Formula	Symmetry	Functional	Remark	Energy of mixing from MnNiZn6 and MnNiCd6 in the P4/mmm structure [meV/atom]
Cd3Zn3NiMn	Amm2	r2SCAN	doubtful: it includes the strain energy of another functional's geometry	71.61